Computed values

MS-B86bl gives BaSrLuAsO6 (F-43m) a cell volume per atom of 13.5 Å³/atom.

HLE17 gives RbIO3 (Pmn2_1) (at the lattice parameters of CsIO3) a median optical excitation energy of 7.390 eV.

DFT-r2SCAN predicts that InGa4P2Sb3 (R3m) (pressure: 4 GPa) (remark: without LO-TO splitting) has a top zone-centre optical mode of 377 cm^-1.

r²SCAN+SOC predicts that TiMo7 (Im-3m) has a cell volume per atom of 15.6 Å³/atom.

rVV10 predicts that Hf3Se4Te2 (P-3m1) has a theoretical band-gap energy of 0.00 eV.

DFT-r2SCAN gives LiCaAs (lithium calcium arsenide) (P4/nmm) a theoretical density of 2.379 g/cm³, a ⟨d_NN⟩ of 2.608 Å, a lattice parameter a of 5.076 Å, a lattice constant c of 6.605 Å and an average of the 4 shortest interatomic distances from the Ca site of 2.908 Å.

DFT-r2SCAN gives the Ba-Ca-Zn-Ag compound BaCaZnAg (Amm2) a ΔH_f of -0.22 eV/atom.

DFT-PBEsol predicts that the Mo-Ru-Cu compound Mo2RuCu (P4mm) has a ΔH_f of 0.22 eV/atom.